Simulation summary

C vacancy near the interface of SiO2 on 4H-SiC(11-20), 0.8 Å into the 4H-SiC from interface 2, at a site bonded to 1 O + 3 Si; HSE06 (remark: one site in one model; the defect moves or rebonds away from this site; includes a wider rearrangement of the stack; this method missed its lab check); position of the +2/0 charge transition level relative to the valence-band maximum of 4H-SiC: 2.19 eV; +2/0 defect level measured down from the conduction-band bottom of 4H-SiC: 0.94 eV; thermodynamic transition level ε(+2/0) relative to the valence band maximum of amorphous SiO2: 4.30 eV; depth of the (+2/0) defect level below the conduction band edge of amorphous SiO2: 3.17 eV